DFT results

crystal; case; method; remark; energy change on going from the flat-lying to the heaped or upright form [eV]
cluster of 5 Pd atoms on a single layer of 1T-HfS₂; before reaction with the surface; r²SCAN+rVV10; this method missed its lab check; 1.19
supported Al_6 cluster on θ-TaN(0001) terminated by a complete NH layer at the next N positions; before reaction with the surface; RPBE; "the same calculation in r2SCAN+rVV10 missed its lab check; rests on an intact structure that is metastable against reacting with the surface; the flat form may be barely stable, or a saddle; an idealized termination"; -3.81
cluster of 2 Co atoms on α-cristobalite SiO₂(101) terminated by 2.4 OSi(CH3)3 and 2.4 OH groups per square nanometer; before reaction with the surface; HSE06+D3(BJ)//r²SCAN+rVV10; "the same calculation in r2SCAN+rVV10 missed its lab check; an atom lies within the surface; may include a change of the surface itself; rests on an intact structure that is metastable against reacting with the surface"; 0.07
a 5-atom Zn cluster on Mo(110); unreacted with the surface; r²SCAN+rVV10; this method missed its lab check; 0.99
supported cluster of 4 niobium atoms on bare β-Mo₂N(001); before reaction with the surface; RPBE; the same calculation in r2SCAN+rVV10 missed its lab check; 1.99
cluster of 6 Re atoms on a single layer of 1T-PtSe₂; before reaction with the surface; HSE06+D3(BJ)//r²SCAN+rVV10; "the same calculation in r2SCAN+rVV10 missed its lab check; rests on an intact structure that is metastable against reacting with the surface"; -3.70
a 4-atom Bi cluster on β-Si3N4(10-10) with 4.5 NH2 and 4.5 NH per nm²; unreacted with the surface; r²SCAN+rVV10; this method missed its lab check; -1.21
5-atom Re cluster on the Ir(111) surface; before reaction with the surface; RPBE; the same calculation in r2SCAN+rVV10 missed its lab check; 0.28
5-atom Nb cluster on the Cu(100) surface; before reaction with the surface; PBEsol; the same calculation in r2SCAN+rVV10 missed its lab check; 0.20
clean TiC(100) surface with an adsorbed Re_3 cluster; before reaction with the surface; r²SCAN+rVV10; this method missed its lab check; 2.46
a 4-atom Bi cluster on W(110), with half a layer of O in threefold hollows (2×1); unreacted with the surface; PBEsol; "the same calculation in r2SCAN+rVV10 missed its lab check; a larger cell may hold a lower, longer shape; the flat form isn't level"; 0.86
a 5-atom In cluster on bare C54-TiSi2(001); unreacted with the surface; RPBE; "the same calculation in r2SCAN+rVV10 missed its lab check; the thin slab distorts; the surface is metastable, as it has a lower form"; 0.27
a 3-atom Mg cluster on TiN(111), with a full layer of NH in the places of the next N; unreacted with the surface; r²SCAN+rVV10; "this method missed its lab check; an idealized termination"; 0.75
5-atom Sn cluster on Ru(0001) covered by a full monolayer of H in fcc hollow sites; before reaction with the surface; RPBE; the same calculation in r2SCAN+rVV10 missed its lab check; 1.09
a 6-atom Al cluster on hydroxylated monoclinic HfO2(-111), with 2.3 terminal OH and 2.3 bridging OH per nm²; unreacted with the surface; r²SCAN+rVV10; "this method missed its lab check; rests on an intact structure that is metastable against reacting with the surface; the flat form isn't level"; -0.65
Pd_4 cluster on the clean wurtzite ZnO(10-10) surface; before reaction with the surface; rev-vdW-DF2; "the same calculation in r2SCAN+rVV10 missed its lab check; the flat form isn't level"; -0.13